DFT results

When Ruddlesden–Popper Sr4Cr3O10 is calculated with r²SCAN-L (remark: not the ground state), the DOS near EF (about ±0.4 eV) is 0.459 states/eV per atom, the spin polarization near EF is 99.63 % and the maximum atom-resolved spin moment is 1.923 μ_B.
When YbTl3 in Pm-3m is calculated with r2SCAN (remark: doubtful: two programs disagree under PBEsol), the DOS near EF (about ±0.2 eV) is 0.505 states/eV per atom and the average electron speed at the Fermi level is 9.751 10⁵ m/s.
We ran GW (G₀W₀@r²SCAN) on trigonal Be3Zn2CdSe3Te3 in #157 and found that its calculated band gap Eg is 2.70 eV.
We ran HSE06 on the (010) surface of In5N2As2Sb in Cm (8.0 Å film) (remark: doubtful: it includes the strain energy of another functional's geometry) and found that its surface energy per unit area is 0.41 J/m².
When Si_Cu⁰ in hexagonal La2CuZnSi2 in #187 (24-atom host supercell) is calculated with optB88-vdW, the DOS near EF (about ±0.4 eV) is 0.576 states/eV per atom.
When cubic CaMgYZn in #216 is calculated with LDA, the calculated band gap Eg is 0.00 eV.
When a (100) slab of orthorhombic KCd2F5 in #71 (8.7-Å-thick slab) is calculated with SevenNet-0 (machine-learned potential), the surface energy per unit area is 0.42 J/m².
When the (11-20) surface of BeCdHgS3 in P3m1 (5.8 Å film) is calculated with HSE06, the E_vac − E_VBM is 6.47 eV.